First-principles data

zincblende cadmium sulfide, substitutional chromium on the cadmium site, site fraction 1/16 by PBEsol => net spin moment of the cell 3.926 μB, largest spin moment on one atom 3.228 μB
orthorhombic UWB$_{4}$ (space group Cmmm), neutral oxygen interstitial, supercell size: 24 atoms by LDA (remark: doubtful) => net spin moment of the cell 0.000 μB
cubic LiAc$_{2}$FeO$_{6}$ (space group Fm$\bar{3}$m), neutral iron on the lithium site, supercell size: 40 atoms by PBEsol (remark: not the ground state) => net spin moment of the cell 15 μB, largest spin moment on one atom 3.259 μB
MnZrO3 (space group R3c), neutral Mn vacancy, 40-atom cell by r2SCAN => net spin moment of the cell 3 μB, largest spin moment on one atom 4.473 μB
triclinic MnSnF$_{6}$ (space group P$\bar{1}$), substitutional copper on the manganese site, site fraction 1/4 by PBEsol (remark: doubtful: the moment doesn't fit the electron count, so bands are partly filled on this k-mesh) => net spin moment of the cell 4.216 μB, largest spin moment on one atom 4.198 μB
monoclinic In$_{3}$Ga$_{4}$P$_{5}$As$_{2}$ (space group Cm), neutral gallium on the arsenic site (next to 4 Ga), supercell size: 42 atoms by LDA (remark: doubtful) => net spin moment of the cell 0.000 μB, largest spin moment on one atom 0.000 μB
orthorhombic ordered W$_{0.5}$Mo$_{0.5}$SSe (space group Pmn2$_{1}$), substitutional scandium on the tungsten site, site fraction 1/4 by PBEsol (remark: doubtful) => net spin moment of the cell 0.003 μB, largest spin moment on one atom 0.001 μB
orthorhombic ordered Sr$_{0.75}$Ca$_{0.25}$O (space group Cmmm), substitutional phosphorus on the oxygen site (next to 2 Ca and 4 Sr), site fraction 1/16 by WC => net spin moment of the cell 1 μB, largest spin moment on one atom 0.554 μB
monoclinic HfVO$_{4}$ (space group C2/m), substitutional sulfur on the oxygen site (site 1 of 4), site fraction 1/24 by r2SCAN => net spin moment of the cell 6 μB, largest spin moment on one atom 0.809 μB
CaSnO3 (space group R-3), Co substituting for Ca, 1 in 8 by r2SCAN+rVV10 => net spin moment of the cell 3 μB, largest spin moment on one atom 2.638 μB
hexagonal Sr$_{2}$Zn$_{2}$Sb$_{2}$O (space group P6$_{3}$/mmc), neutral strontium self-interstitial, supercell size: 42 atoms by PBEsol+D3 (remark: doubtful) => net spin moment of the cell 0.000 μB
cubic silver tetracyanoborate (AgBC$_{4}$N$_{4}$) (space group P$\bar{4}$3m), substitutional rhenium on the silver site, site fraction 1/4 by AM05 => net spin moment of the cell 1.999 μB, largest spin moment on one atom 0.897 μB
orthorhombic iron phosphate (FePO$_{4}$) (space group C222$_{1}$), substitutional aluminum on the iron site, site fraction 1/4 by vdW-DF2 (remark: not the ground state) => net spin moment of the cell 15 μB, largest spin moment on one atom 3.938 μB
MgV4O10 (space group Amm2), Cr substituting for V (8-fold site), 12.5% Cr by HISS => net spin moment of the cell 5 μB, largest spin moment on one atom 1.000 μB
orthorhombic Sr$_{3}$VN$_{3}$ (space group Cmcm), neutral missing vanadium atom, supercell size: 28 atoms by PBEsol => net spin moment of the cell 3 μB, largest spin moment on one atom 0.445 μB
rhombohedral KAgF$_{6}$ (space group R$\bar{3}$m), substitutional cadmium on the silver site, site fraction 1/4 by PBEsol+D3(BJ) => net spin moment of the cell 3.001 μB, largest spin moment on one atom 0.359 μB
monoclinic Sc$_{2}$In$_{3}$GaN$_{6}$ (space group C2/m), neutral missing indium atom (site 2 of 2), supercell size: 36 atoms by PBEsol (remark: doubtful) => net spin moment of the cell 0.418 μB, largest spin moment on one atom 0.053 μB
HfGeO4 (space group I41/a), Sr substituting for Hf, 1 in 4 by MS1 => net spin moment of the cell 2 μB, largest spin moment on one atom 0.275 μB
tetragonal Cs$_{3}$PdH$_{5}$ (space group P4/mbm), neutral missing palladium atom, supercell size: 36 atoms by r2SCAN+rVV10 => net spin moment of the cell 0.000 μB, largest spin moment on one atom 0.000 μB
hexagonal sodium peroxide (NaO) (space group P6$_{3}$/mmc), substitutional nitrogen on the oxygen site, site fraction 1/16 by PBEsol => net spin moment of the cell 1 μB, largest spin moment on one atom 0.384 μB
Zn3S2Se (space group P3m1), N substituting for S (site 1 of 2), 25% N by PBEsol (remark: doubtful: the moment doesn't fit the electron count, so bands are partly filled on this k-mesh) => net spin moment of the cell 0.642 μB, largest spin moment on one atom 0.403 μB
rhombohedral lanthanum gallate, substitutional sodium on the lanthanum site, site fraction 1/6 by r2SCAN+D3(BJ)-ATM => net spin moment of the cell 2 μB, largest spin moment on one atom 0.297 μB
MnFe9CoPt (space group P4mm), Al substituting for Fe (site 2 of 6), 1 in 18 by PBEsol (remark: doubtful) => net spin moment of the cell 45.9 μB
hexagonal LuCuO$_{2}$ (space group P6$_{3}$/mmc), substitutional strontium on the lutetium site, site fraction 1/8 by PBEsol (remark: doubtful) => net spin moment of the cell 0.341 μB, largest spin moment on one atom 0.031 μB
ilmenite zinc metastannate, substitutional iron on the tin site, site fraction 1/8 by PBEsol+U => net spin moment of the cell 4 μB, largest spin moment on one atom 3.816 μB
orthorhombic Cs$_{2}$AgCl$_{3}$ (space group Pnma), neutral missing chlorine atom (site 1 of 3), supercell size: 48 atoms by r2SCAN => net spin moment of the cell 1 μB, largest spin moment on one atom 0.216 μB
α-GeSe (space group Pnma), Mn substituting for Ge, 1 in 16 by r2SCAN => net spin moment of the cell 5 μB, largest spin moment on one atom 4.418 μB
Sc2TiVO6 (space group R3), neutral Sc vacancy (site 2 of 2), 40-atom cell by HSE06 (remark: not the ground state) => net spin moment of the cell 9 μB
t-lanthanum vanadate, substitutional zinc on the vanadium site, site fraction 1/6 by r2SCAN => net spin moment of the cell 3 μB, largest spin moment on one atom 0.579 μB
rhombohedral rubidium chloride (RbCl) (space group R3m), substitutional strontium on the rubidium site (site 1 of 2), site fraction 1/14 by r2SCAN+D4 (remark: doubtful) => net spin moment of the cell 0.000 μB, largest spin moment on one atom 0.000 μB
rhombohedral K$_{3}$ScCl$_{6}$ (space group R$\bar{3}$), substitutional titanium on the scandium site, site fraction 1/4 by r2SCAN => net spin moment of the cell 1 μB, largest spin moment on one atom 0.877 μB
cubic RbMgBO$_{3}$ (space group P2$_{1}$3), neutral lithium interstitial, supercell size: 24 atoms by LAK => net spin moment of the cell 1 μB, largest spin moment on one atom 0.100 μB